r²SCAN run on Ti2Ni2Cu3 in C2/m finished: states at the Fermi level per eV per atom of its element (Ti 3d) = 0.77, states at the Fermi level per eV per atom of its element (Ni 3d) = 0.28, states at the Fermi level per eV per atom of its element (Cu 3d) = 0.096
r²SCAN run on Sr2IrIn intermetallic in Amm2 finished: states at the Fermi level per eV per atom of its element (Sr 4d) = 0.31, states at the Fermi level per eV per atom of its element (Ir 5d) = 0.41, states at the Fermi level per eV per atom of its element (In 5s) = 0.027, states at the Fermi level per eV per atom of its element (In 5p) = 0.55